First-principles data

Formula  Space group  System  Method  Result  expt.
wurtz-stannite Ag2CdGeS4  -  -  CAM-B3LYP  absorption edge at α = 10 μm⁻¹ 5.080 eV; R(589 nm) 13.09 %; n at 589 nm 2.134; k at 589 nm 0.000; n at 193 nm 2.723; k at 193 nm 0.422  -
Ag3CuSe8Zn2Zr2  C2  -  MN15  absorption edge at α = 10 μm⁻¹ 4.269 eV; R(589 nm) 20.79 %; n at 589 nm 2.676; k at 589 nm 0.000; n at 193 nm 2.242; k at 193 nm 1.943  -
scandium bismuth oxide (ScBiO3)  P-1  neutral Sc on the Bi site, 30-atom cell  GGA-PBEsol  absorption edge at α = 10 μm⁻¹ 3.090 eV; R(589 nm) 20.02 %; n at 589 nm 2.620; k at 589 nm 0.000; n at 193 nm 2.149; k at 193 nm 1.826  -
Ga2In2S3Te3  Cm  -  HSEsol  absorption edge at α = 10 μm⁻¹ 2.173 eV; R(589 nm) 31.27 %; n at 589 nm 3.494; k at 589 nm 0.373; n at 193 nm 1.889  -
Ga4S2SeTe  Cm  -  HSE06+D3(BJ)  absorption edge at α = 10 μm⁻¹ 3.409 eV; R(589 nm) 24.09 %; n at 589 nm 2.925; k at 589 nm 0.089; n at 193 nm 2.283; k at 193 nm 2.229  -
pyrite-type tin(IV) oxide  -  -  r²SCAN  absorption edge at α = 10 μm⁻¹ 3.877 eV; R(589 nm) 13.09 %; n at 589 nm 2.104; n at 193 nm 2.357; k at 193 nm 0.667  SnO2 (P42/mnm): refractive index 2.1
Ba3O3S2Si  R3m  -  r²SCAN  absorption edge at α = 10 μm⁻¹ 3.840 eV; R(589 nm) 12.18 %; n at 589 nm 2.072; k at 589 nm 0.000; n at 193 nm 2.438; k at 193 nm 0.693  -
AlB8InP6Sb4  Pm  -  r2SCAN+rVV10  absorption edge at α = 10 μm⁻¹ 2.735 eV; R(589 nm) 32.18 %; n at 589 nm 3.618; k at 589 nm 0.107; n at 193 nm 1.785; k at 193 nm 2.976  -
hafnium zirconium oxide (Hf3ZrO8)  Pm  -  r2SCANh  absorption edge at α = 10 μm⁻¹ 6.229 eV; R(589 nm) 14.98 %; n at 589 nm 2.263; k at 589 nm 0.000; n at 193 nm 3.031; k at 193 nm 0.222  -
Mg2CdS2Se  Cmc21  -  GGA-PBEsol  absorption edge at α = 10 μm⁻¹ 3.559 eV; R(589 nm) 18.96 %; n at 589 nm 2.543; k at 589 nm 0.001; n at 193 nm 2.150; k at 193 nm 1.605  -
cadmium tantalum niobium oxide (Cd2TaNbO7)  Cm  -  GGA-PBEsol  absorption edge at α = 10 μm⁻¹ 3.688 eV; R(589 nm) 14.00 %; n at 589 nm 2.195; k at 589 nm 0.000; n at 193 nm 2.264; k at 193 nm 0.928  -
Se5TeZn6  C2  -  HSE  absorption edge at α = 10 μm⁻¹ 3.272 eV; R(589 nm) 26.48 %; n at 589 nm 3.116; k at 589 nm 0.107; n at 193 nm 2.048; k at 193 nm 2.506  -
M'-YTaO4  P2/c  -  TASK  absorption edge at α = 10 μm⁻¹ 5.805 eV; R(589 nm) 11.45 %; n at 589 nm 2.023; k at 589 nm 0.000; n at 193 nm 2.874; k at 193 nm 0.777  -
Cu2HfSSe2  P21/m  -  HSE  absorption edge at α = 10 μm⁻¹ 2.332 eV; R(589 nm) 31.68 %; n at 589 nm 3.534; k at 589 nm 0.367; n at 193 nm 2.129; k at 193 nm 1.445  -
Ca4GeTe2S3  C2  -  HSE  absorption edge at α = 10 μm⁻¹ 3.364 eV; R(589 nm) 20.53 %; n at 589 nm 2.657; k at 589 nm 0.000; n at 193 nm 2.067; k at 193 nm 1.783  -
barium magnesium hydride (Ba2MgH6)  P-3m1  -  r2SCAN+D3(BJ)  absorption edge at α = 10 μm⁻¹ 4.180 eV; R(589 nm) 14.16 %; n at 589 nm 2.207; k at 589 nm 0.000; n at 193 nm 1.950; k at 193 nm 1.467  -